Formula  Space group  Case  Functional  Remark  Result
clean silicon (001) 2×1 surface with one antimony atom in the nearest like top-layer site not bonded to the site  -  reaction AsH3(g) → AsH2* + H* (dissociative adsorption) at the two atoms of one dimer (bare Si and bare Si), in-plane supercell area 2.36 nm²  rev-vdW-DF2//r²SCAN+rVV10  r2SCAN+rVV10 missed its lab check on barriers  Ea from the adsorbed state 0.52 eV; transition-state energy relative to the separated reactants -0.27 eV; activation energy of the reverse reaction 2.06 eV
an isolated pair of neutral N and Ar atoms  -  lowest electronic state found, spin-unrestricted  scalar-relativistic MP2  unlike r2SCAN's  twice the total spin projection (2S_z) at 1.8 Å 3
polar o-HfO2 with 25% of the cations replaced by Ce  -  stress-free, single Hf24Ce8O64 special quasirandom structure, collective polarization reversal through the Pbcm intermediate with oxygen crossing the cation planes  HSE06 on r²SCAN+rVV10 geometries  not checked against measurements  polarization reversal barrier 179.7 meV per formula unit
anti-aligned HfSe2-on-GaSe bilayer in the AbbA CbA registry  -  site letters run upward, cations lowercase and anions uppercase, layers constrained to equal in-plane lattice constants  HSE06 on r²SCAN+rVV10 geometries  not checked against measurements  absolute Γ-point VBM position (referenced to the vacuum above) -6.114 eV; proportion of the valence-band-edge state localised in layer 1 from the bottom 0.00 %; proportion of the valence-band-edge state localised in layer 2 from the bottom 100 %; E_CBM at M w.r.t. the vacuum above the top surface -4.831 eV; fraction of the CBM state localized on layer 1 from the bottom 1 %; fraction of the CBM state localized on layer 2 from the bottom 99 %
TiN(100) slab with N/Ti termination and a CH adsorbate layer  -  slab cell with a surface area of 1.07 nm²  RPBE//rev-vdW-DF2  not checked against measurements  integral formation energy per adsorbate at 0.9 nm⁻², CH4(g)/H2(g) references 2.87 eV; integral formation energy per adsorbate at 3.7 nm⁻², CH4(g)/H2(g) references 2.86 eV; integral formation energy per adsorbate at 5.6 nm⁻², CH4(g)/H2(g) references 2.88 eV; integral formation energy per adsorbate at 7.5 nm⁻², CH4(g)/H2(g) references 2.90 eV; integral formation energy per adsorbate at 9.3 nm⁻², CH4(g)/H2(g) references 2.96 eV; integral formation energy per adsorbate at 11.2 nm⁻², CH4(g)/H2(g) references 3.00 eV
O-covered Ir(111) (0.25 ML, fcc sites, 2×2)  -  surface Ir atom (bonded to H and 9 Ir; 1.2 Å below the adsorbate-free surface's top heavy atom; one of 2 alike) beside intact adsorbed ZrCp(NMe2)3, adsorbed at a surface density of 0.98 × 10¹⁴ per cm²  PBEsol ΔSCF on r²SCAN+rVV10 geometries  its lab check passed, but had no case like this  BE(Ir 4f7/2) relative to the Fermi edge with single-line experimental calibration 60.38 eV; Ir 4f7/2 chemical shift referenced to the substrate's own Ir 4f7/2 line -0.43 eV
gaseous Zr(OtBu)3  -  name: tris(tert-butoxo)zirconium  ωB97M-V without VV10//ωB97X-D3(BJ)  not checked against measurements  electronic contribution to the mean static polarizability 32.3 Å^3
wurtzite-structure Al0.67Sc0.33N with 8.33% of its cation sites occupied by Gd  -  fully relaxed Al28Sc16Gd4N48 supercell, one special quasi-random structure  r²SCAN  -  static dielectric constant in the c-plane, strain-clamped 10.27; static relative permittivity εr along c at constant strain 13.93
isolated slab with 6 metal-atom layers built from bulk ferroelectric Pca21 Hf0.5Zr0.5O2 in the (100) orientation  -  c is the polar axis, cation planes alternate between Hf and Zr, top and bottom surfaces each carry 1 excess O as peroxide per cell (26 Å²)  one-shot HSE06 on r²SCAN+rVV10 orbitals and geometries  not checked against measurements; the k-mesh can miss a band edge  E_vac − E_CBM(bulk) at the positive polar face 2.69 eV; electron affinity χ of the negatively poled surface, referenced to the bulk conduction band minimum 2.87 eV
a-Al2O3 (7.2 OH/nm²)  -  reaction O-H* + Mo(PhEt)2 → O-Mo(PhEt)(PhEt·H)* (Mo(PhEt)2 = bis(ethylbenzene)molybdenum) at a full inhibitor layer of (dimethylamino)trimethylsilane (bound by SiMe3(NMe2) + H* → SiC3H9* + C2H7N; 2.7 per nm²), in-plane cell area 1.11 nm², pressure of the gas 10 Pa  transition-state theory on rev-vdW-DF2//r²SCAN+rVV10  not checked against measurements; a spectator ligand has slipped on or left its metal; crowded by its periodic images; one patch of a glass that a learned potential made; the product can fall back, so it assumes a further step that takes 1 s; the slab has a lower form; with estimated vibrations  log10 of the net rate per site in s⁻¹ at 150 °C, for this reaction in the absence of competing ones -47.8; log10 of the net rate per site in s⁻¹ at 250 °C, for this reaction in the absence of competing ones -41.8; log10 of the net rate per site in s⁻¹ at 350 °C, for this reaction in the absence of competing ones -37.7
a-InGaZnO (In:Ga:Zn = 3:1:2)  -  Ga atom (bonded to 4 O; 3.85 Å from the defect) at an O vacancy holding one H (charge +1; as H on metal; the missing O was bonded to 3 In; nearest metals In at 2.1 Å, In at 2.2 Å, In at 2.6 Å, Zn at 3.3 Å and Zn at 3.5 Å)  HSE06 on r²SCAN geometries  such values missed their lab check; a learned potential made the glass  ⁷¹Ga quadrupolar coupling constant C_Q -9.3 MHz
Al2Lu  Fd-3m, cubic  V_Al  r²SCAN + dilute-defect thermodynamics  this method missed its lab check on diffusion in compounds  apparent activation energy of defect formation at 300 °C in the perfectly stoichiometric compound 1.70 eV; effective defect formation energy E_f,eff from the local Arrhenius slope of concentration at 300 °C, off-stoichiometric with 0.2 at.% excess Al 2.27 eV; effective defect formation energy E_f,eff from the local Arrhenius slope of concentration at 300 °C, off-stoichiometric with 0.2 at.% excess Lu 1.13 eV